Formula  System  Functional  Remark  Result
amorphous InGaZnO4 of low density (5.53 g/cm³)  O atom (bonded to 1 Ga and 3 Zn; 2.75 Å from the defect) at interstitial H (charge +1; as a hydroxyl; nearest metals Zn at 2.4 Å, Zn at 2.4 Å, Zn at 2.4 Å, Ga at 2.4 Å and In at 2.7 Å)  HSE06 on r2SCAN geometries  such values missed their lab check; a learned potential made the glass  ¹⁷O QCC (C_Q) 2.21 MHz
amorphous In-Ga-Zn oxide (In:Ga:Zn = 5:1:3)  O atom (bonded to 4 In; 2.70 Å from the defect) at interstitial H (charge +1; as a hydroxyl; nearest metals Zn at 2.2 Å, Ga at 2.4 Å, In at 2.5 Å, In at 2.8 Å and In at 2.9 Å)  LAK on r2SCAN geometries  such values missed their lab check; a learned potential made the glass  ¹⁷O QCC (C_Q) -1.22 MHz
amorphous gallium zinc oxide with an atomic Ga:Zn ratio of 2:1  O atom (bonded to 2 Ga and 1 Zn; 3.53 Å from the defect) at interstitial H (charge -1; as H on metal; nearest metals Ga at 1.6 Å, Ga at 2.1 Å, Ga at 2.9 Å, Zn at 3.1 Å and Zn at 3.2 Å)  LAK on r2SCAN geometries  such values missed their lab check; a learned potential made the glass; usually not the lowest form at this charge; includes a lasting rearrangement of the glass  ¹⁷O QCC (C_Q) 3.55 MHz
amorphous In-Ga-Zn-O (In:Ga:Zn = 10:1:1)  O atom (bonded to 2 In and 1 Ga; 3.20 Å from the defect) at an O vacancy (charge 0; the missing O was bonded to 2 In and 1 Ga; nearest metals Ga at 1.8 Å, In at 2.1 Å, In at 2.6 Å, In at 3.1 Å and In at 3.2 Å)  r2SCAN meta-GGA  such values missed their lab check; a learned potential made the glass; it may ionize in a larger cell  ¹⁷O QCC (C_Q) 4.86 MHz; electric field gradient asymmetry parameter 0.66